First-principles data

r²SCAN run on LaGe [No. 63] finished: formation energy = -0.93 eV per atom
r²SCAN run on Li5TaO5 [No. 15] finished: formation energy = -2.49 eV per atom
r²SCAN run on Sr2ScPd4Sn3 [No. 115] finished: formation energy = -0.79 eV per atom
r²SCAN run on Sc4InAl3 [No. 51] finished: formation energy = -0.47 eV per atom
r²SCAN run on LaZn2Al5 [No. 71] finished: formation energy = -0.23 eV per atom
r²SCAN run on Mg5InAl [No. 123] finished: formation energy = 0.03 eV per atom
r²SCAN run on Sr5LaZn6 [No. 65] finished: formation energy = -0.20 eV per atom
r²SCAN run on NiIrSb [No. 129] finished: formation energy = 0.03 eV per atom
r²SCAN run on EuMnOsP2 [No. 119] finished: formation energy = -0.85 eV per atom
r2SCAN+rVV10 run on C20H18N4O4 [P-1] finished: formation energy = -0.19 eV per atom
r²SCAN run on Y3InAl [No. 63] finished: formation energy = -0.40 eV per atom
r2SCAN+rVV10 run on C7H5Br2NO [P212121] finished: formation energy = -0.11 eV per atom
r²SCAN run on HfRuAl [Cmcm] finished: formation energy = -0.69 eV per atom
r²SCAN run on LaMnSi2 [No. 11] finished: formation energy = -0.64 eV per atom
r2SCAN+rVV10 run on Ba2LaPt [Amm2] finished: formation energy = -0.52 eV per atom
r²SCAN run on CaCo2Zn [No. 160] finished: formation energy = -0.02 eV per atom
r²SCAN run on Mg2Rh6N [No. 225] finished: formation energy = -0.27 eV per atom
r²SCAN run on K4AgF5 [No. 87] finished: formation energy = -2.56 eV per atom
r2SCAN+rVV10 run on K2Cu2NpSe4 [C2/m] finished: formation energy = -1.20 eV per atom
r2SCAN+rVV10 run on Rb2SnI2Br4 [I4/mmm] finished: formation energy = -1.26 eV per atom
r2SCAN+U+rVV10 run on Cs4FeO3 [No. 2] finished: formation energy = -1.44 eV per atom
r2SCAN+rVV10 run on C12H14CaN8 [No. 14] finished: formation energy = -0.16 eV per atom
r2SCAN+rVV10 run on Cs6TlSb3 [No. 11] finished: formation energy = -0.58 eV per atom
r²SCAN run on BaRh4Sn6 [No. 121] finished: formation energy = -0.57 eV per atom